Calculated properties

| Formula | Space group | Functional | Result |
|---|---|---|---|
| ScRh4Ge6 | I-42m | DFT (r2SCAN) | real dielectric function ε1(633 nm) 15; imaginary dielectric function ε2(633 nm) 18 |
| BaBi2As2 | R-3m | r²SCAN+rVV10 | magnitude of the Bi quadrupole coupling constant 478 MHz; highest NQR transition frequency for Bi 79.7 MHz; electric field gradient Vzz at As -17.3 ×10²¹ V/m²; arsenic electric field gradient (EFG) asymmetry parameter 0.00; magnitude of the As quadrupole coupling constant 130 MHz; highest NQR transition frequency for As 64.9 MHz |
| AgZr2F11 | Ibam | DFT (r2SCAN) | average net Bader charge per Ag atom 1.64 e; average net Bader charge per Zr atom 2.88 e; average net Bader charge per F atom -0.67 e |
| RaSr3Cl8 | I4/mmm | r²SCAN+rVV10 | mh (∥ ab) 1.4 mₑ; hole mass parallel to the c-axis 1.3 mₑ |
| TiCrIrAl | F-43m | DFT (r2SCAN) | L* value 77; CIELAB a* 2; CIELAB b* (+ yellow, − blue) 3; CIELAB chroma C* 4 |
| Ba3AgPuS6 | R-3c | r²SCAN+rVV10 | magnetic moment 0.0 μB/atom |
| Sc4Ru3Pd | P4/mmm | DFT (r2SCAN) | G-modulus 59.8 GPa; modulus of elasticity in tension 158 GPa; Poisson ratio 0.32; density ρ 7.39 g cm⁻³; bulk modulus (K) 145 GPa; universal elastic anisotropy index 0.27 |
| KNbS3 | P21/m | r²SCAN+rVV10 | V/N 26 Å^3/atom |
| Tl2Au2P2Se6 | C2/m | hybrid DFT (HSE06) | computed lowest direct bandgap 1.69 eV; computed fundamental gap including spin–orbit effects 1.56 eV; computed min. direct gap (incl. SOC) 1.65 eV |
| CaPbSn2Cl8 | P-1 | r²SCAN+SOC | spin splitting ΔEVB 0.00 meV; spin-splitting coefficient αVB 0.00 eV Å; spin-splitting energy ΔE (CB) 0.00 meV; spin-splitting coefficient αCB 0.00 eV Å |
| Rb3Sn2Br4Cl3 | Imm2 | r²SCAN+rVV10 shifted to the HSE06 gap | refractive index n along [100] at λ = 589 nm 2.40; real part of the refractive index for E ∥ b at 589 nm 2.08; refractive index n in the crystallographic c direction at λ = 589 nm 2.35 |
| La12Ni6In | Im-3 | DFT (r2SCAN) | L* value 80; CIELAB a* 0.00; CIELAB b* (+ yellow, − blue) 4; CIELAB chroma C* 4 |
| MgMnF6 | R-3 | r²SCAN+U shifted to the HSE06 gap | lowest photon energy with direct absorption coefficient α_dir ≥ 1 μm⁻¹ 5.39 eV; computed offset of the absorption onset above the band gap 0.20 eV; lowest photon energy with direct absorption coefficient α_dir ≥ 10 μm⁻¹ 6.05 eV; linear absorption coefficient (direct transitions, 589 nm) 0.00 per μm; photovoltaic efficiency limit of a 0.5 μm film from direct optical transitions 0.0 % |
| La8Ir3PtTe4 | R-3m | r²SCAN+rVV10 | wavelength of the dip in reflectivity 730 nm; dip reflectivity R_dip 23 % |
| KTi2V3O12 | R-3c | DFT (r2SCAN) | number of 2p electrons per oxygen atom in filled states 4.8; occupied O 2p band center relative to the valence band maximum -2.33 eV |
| TiPd5Cu2 | I4/mmm | DFT (r2SCAN) | absorption cross section per particle volume (C_abs/V) for a small sphere immersed in water, 400 to 700 nm 10 μm²/μm³; absorption cross section per particle volume (C_abs/V) for a small sphere immersed in water, 700 to 1350 nm 2.6 μm²/μm³ |